At the r²SCAN+rVV10 level, thallium gold chloride (TlAuCl$_{4}$) (P4/mcc) (remark: without LO-TO splitting) shows a top zone-centre optical mode of 341 cm^-1.